Computed values

non-crystalline InGaZnO4, O atom (bonded to 1 Ga and 3 Zn; to 1 Ga and 2 Zn without the defect; 3.57 Å from the defect) at an O vacancy holding one H (charge +1; as H on metal; the missing O was bonded to 1 In, 1 Ga and 2 Zn; nearest metals Ga at 1.9 Å, In at 2.3 Å, Zn at 2.6 Å, Zn at 3.1 Å and In at 3.6 Å) by DFT (r2SCAN) (remark: not checked against measurements; a learned potential made the glass; includes a lasting rearrangement of the glass; without the cell's charged background, about 0.2 eV higher per unit of positive charge; with the core hole its sign may differ) → initial-state O 1s binding-energy shift (relative to its element's mean in the defect-free film) -0.42 eV, initial-state O 1s binding-energy shift (relative to the same atom without the defect) -0.21 eV